[optB86b-vdW] Ca2RhAl3 (R-3m), Ta substituting for Ca, 1 in 8 (remark: doubtful: it includes the strain energy of another functional's geometry): energy of substitution = 1.38 eV
[OFR2] As1 Co1 Ni1 (F-43m, cubic), substitutional palladium on the cobalt site, 1 of 8 replaced (remark: doubtful: it includes the strain energy of another functional's geometry): energy of substitution = 0.12 eV
[r2SCAN meta-GGA] Ga4 Ge1 Sb2 Te1 (I-42m, tetragonal), substitutional indium on the gallium site, 1 of 16 replaced: energy of substitution = 0.11 eV
[HSE06 hybrid DFT] Hf3Ru4Al (R-3m), Zr substituting for Hf (14-fold site), 1 in 12: energy of substitution = 0.19 eV